First-principles data

We ran harmonic transition-state theory on rev-vdW-DF2 on the reaction HI* → H* + I* on Ru(0001) precovered with 2.9 tmm per nm² (1.02 nm² cell, tmm: trimethylenemethane) (remark: this method missed its lab check on clean surfaces' barriers) and found that its log10 of the forward rate constant in s⁻¹ (200 °C) is 10.1, its log10 of the forward rate constant in s⁻¹ (300 °C) is 10.3, its log10 of the forward rate constant in s⁻¹ (400 °C) is 10.5 and its log10 of the backward rate constant in s⁻¹ (300 °C, per site at unit coverages) is -7.7.
When a surface Al atom (bonded to 3 O, and to Cl of the adsorbate; 0.4 Å above the adsorbate-free surface's top heavy atom; one of 3 alike) beside intact adsorbed GaCl3 on clean α-Al$_2$O$_3$(0001) surface (adsorbate coverage of 0.73 per nm²) is calculated with r²SCAN+rVV10, the shortest bond length Al-O is 1.70 Å, the longest bond length Al-O is 1.80 Å and the bond length Al-Cl (to the adsorbate) is 2.27 Å.
When Co occupying an Al site at the coincidence-site-lattice Σ9 (221)[1$\bar{1}$0] symmetric tilt boundary in CsCl-type RuAl (area per solute atom of 0.80 nm²) is calculated with PBEsol (remark: not checked against measurements; the fracture surfaces are metastable), the Rice-Wang change in the work of separation per solute atom (negative if embrittling) (solute left where the cleavage finds it) is 0.41 eV.
We ran PBEsol ΔSCF on r²SCAN+rVV10 geometries on a C atom (in a molecule with no bond to the surface; bonded to 3 H and C; one of 8 alike) of intact adsorbed Hf(NEt2)4 on α-cristobalite SiO$_2$(101) with OSiMe3 and OH coverages of 2.4 and 2.4 nm⁻² (adsorbate coverage of 0.61 per nm²) (remark: not checked against measurements; one of several forms of this termination) and found that its core-level C 1s binding-energy shift (relative to C bonded to 3 H and C in gaseous Hf(NEt2)4) is -0.63 eV.